When Mn2FeIr2CoAlGa (space group P-4m2) (2 + 2 superlattice) is calculated with GGA-PBEsol, the E_f is -0.32 eV per atom.

When FeIr2Co (space group P4/mmm) is calculated with GGA-PBEsol, the V/N is 12.3 Å³ per atom.